When an O atom (of a hydroxyl; neighbours Ga at 1.95 Å (which has 4 O), Ga at 1.99 Å (5 O); H at 0.977 Å; 0.98 Å from the defect) at interstitial H (charge +1; as a hydroxyl; nearest metals Ga at 2.5 Å, Ga at 2.5 Å, Zn at 2.6 Å, Zn at 2.9 Å and Ga at 3.1 Å) in non-crystalline Ga-Zn oxide of metal composition Ga:Zn = 5:1 (broadening of 1 eV, energy axis shifted so the ZnO peak matches experiment) is calculated with LAK with a full core hole on r²SCAN geometries (remark: not checked against measurements; a learned potential made the glass), the O K-edge XANES peak height (absolute cross section, peak 1 of 2) is 1.34 Mb and the peak absorption cross section at the oxygen K edge (2nd peak out of 2) is 1.09 Mb.